Task: estimate the rev-vdW-DF2 result for CO adsorbed on Al/Co-terminated CoAl(110) precovered with 11.0 O per nm² (0.91 nm² cell) (remark: the surface itself rearranges; the layer rearranges into a higher form than its reference, and a lower one may exist).
Answer: d_min(C–Co), adsorbate C to surface Co 1.74 Å and adsorbate C–O bond length 1.16 Å